Simulation summary

r2SCAN meta-GGA predicts that HfCoBC (P4/nmm) has a band centre from the Fermi level (filled shells, C 2p) of -4.12 eV.
r2SCAN meta-GGA predicts that hexagonal potassium germanium fluoride (P63mc) has an energy above hull of 0.0 meV/atom, a cohesive energy of 4.20 eV/atom and a density of 3.38 g/cm³. Measurements on K2GeF6 (hexagonal) find a density of 3.32 g/cm³.
r2SCAN meta-GGA gives Sr2RhF7 (strontium rhodium fluoride) (P21/c) an electrons per atom (filled shells, Rh 4d) of 7.1, a band centre from the valence band top (filled shells, Rh 4d) of -1.79 eV, an electrons per atom (filled shells, F 2p) of 5.7 and a band centre from the valence band top (filled shells, F 2p) of -3.90 eV.
r2SCAN meta-GGA predicts that intermetallic ScMg2In5 (I4/mmm) has a states at the Fermi level per eV per atom of its element (Sc 3d) of 0.78, a states at the Fermi level per eV per atom of its element (In 5s) of 0.10 and a states at the Fermi level per eV per atom of its element (In 5p) of 0.32.